Calculated properties

near-interface Sn_Ga plus H in an a-SiO2/a-InGaZnO4 stack, depth in a-InGaZnO4 = 0.2 Å, relative to interface 1
functional: DFT-HSE06
remark: one site in one model; one charge is only metastable; the glass itself may hold the carrier; this method missed its lab check
(+2/0) charge transition level above the VBM of amorphous InGaZnO4: 3.24 eV